Crystal & Space group & Functional & Result \\
\hline
BaNa$_{2}$P$_{2}$ & I4/mmm, No. 139 & revTPSS & volume 25 Å³/atom \\
Pd$_{2}$La$_{2}$PSbO$_{2}$ & P4mm, No. 99 & HSE06 & density of states within about 0.2 eV of the Fermi level 0.321 states/eV per atom \\